Calculated properties

1. PdSb$_{2}$ in C2/c, (001) in-plane biaxial strain of -3.6%: PBEsol largest Pd–ligand distance in the first coordination shell 2.581 Å, strain perpendicular to the (001) plane 3.944 %
2. ordered Sn$_{0.125}$Si$_{0.375}$Ge$_{0.5}$ in Pmm2, under biaxial strain of -4.5% in the (001) plane, other dimensions fixed: PBEsol strain energy E$_{s}$ 54.61 meV per atom, direction-averaged in-plane stress σ$_{ip}$ (positive for tension) -9.027 GPa